Simulation summary

clean W(110), reaction MoO2(acac)2 → C10H13MoO6* + H* (by C-H scission; MoO2(acac)2 = bis(acetylacetonato)dioxomolybdenum) at a full inhibitor layer of bis(dimethylamino)dimethylsilane (bound by SiMe2(NMe2)2 → SiC4H12N* + C2H6N*; 1.3 per nm²), less one molecule per cell,, 1.48 nm² of surface per supercell by rev-vdW-DF2//r²SCAN+rVV10 (remark: not checked against measurements) -> energy of the transition state with respect to the separated reactants -4.84 eV, activation energy from the adsorbed state 0.43 eV, change in transition-state energy due to the inhibitor (inhibited − uninhibited, most favorable site on each) 0.58 eV, ΔE_r for forming the adsorbed products from the non-interacting reactants -5.68 eV
amorphous HfO2 with 6.7 OH/nm², HfCl4 adsorbed on a full inhibitor layer of butyltrihydroxysilane (bound by Si(nBu)(OH)3 + OH* → SiC4H11O3* + H2O; 4.2 per nm²), 1.19 nm² of surface per supercell by transition-state theory on ωB97M-V//r²SCAN+rVV10 (remark: not checked against measurements; one patch of a glass that a learned potential made; the reference layer relaxed to a lower form; with estimated vibrations) -> Arrhenius activation energy E_a,des for desorption of the intact molecule, T = 250 °C 0.55 eV, common logarithm of k_des in s⁻¹ for the molecularly adsorbed species leaving intact at 150 °C 9.8, common logarithm of k_des in s⁻¹ for the molecularly adsorbed species leaving intact at 250 °C 11.1, common logarithm of k_des in s⁻¹ for the molecularly adsorbed species leaving intact at 350 °C 12.0
bare Ru(0001), reaction Ru(acac)3 → C15H20O6Ru* + H* (by C-H scission; Ru(acac)3 = tris(acetylacetonato)ruthenium) at a full inhibitor layer of aniline (bound by aniline → C6H6N* + ½ H2; 1.9 per nm²), 1.57 nm² cell by optB88-vdW//r²SCAN+rVV10 (remark: not checked against measurements) -> ΔE_r for forming the adsorbed products from the non-interacting reactants -1.40 eV
amorphous SiO2 with 4.1 OH per nm², reaction O-H* + SiH2I2 → O-SiH2I* + HI at a full inhibitor layer of (dimethylamino)trimethylsilane (bound by SiMe3(NMe2) + H* → SiC3H9* + C2H7N; 2.8 per nm²), 1.45 nm² cell by optB88-vdW//r²SCAN+rVV10 (remark: not checked against measurements; one patch of a glass that a learned potential made; the slab has a lower form) -> energy of the transition state with respect to the separated reactants 1.02 eV, activation energy from the adsorbed state 1.59 eV, change in transition-state energy due to the inhibitor (inhibited − uninhibited, most favorable site on each) 0.88 eV, ΔE_r for forming the adsorbed products from the non-interacting reactants -0.51 eV, energy of the separated products relative to the separated reactants -0.19 eV
pristine (100) surface of TiN, reaction Co(CO)3(NO) → O* + C3CoNO3* at a full inhibitor layer of butanethiol (bound by BuSH → C4H9S* + ½ H2; 5.6 per nm²), 1.78 nm² of surface per supercell by optB88-vdW//r²SCAN+rVV10 (remark: not checked against measurements; a higher saddle may lie on the way; an unconfirmed saddle; its electronic state is in doubt; the inhibitors move aside, over an unknown barrier; the reference layer relaxed to a lower form) -> activation energy from the adsorbed state 2.65 eV
bare Cu(111), triethylaluminium adsorbed on a full inhibitor layer of aniline (bound by aniline → C6H6N* + ½ H2; 5.4 per nm²), 1.48 nm² cell by r²SCAN+rVV10 -> shortest Al–H distance between the molecule and an inhibitor (Al in the molecule, H in the inhibitor) 2.56 Å, z(Al, precursor) − z(top heavy atom, undisturbed layer) 3.1 Å, Q_Bader(adsorbate) 0.00 e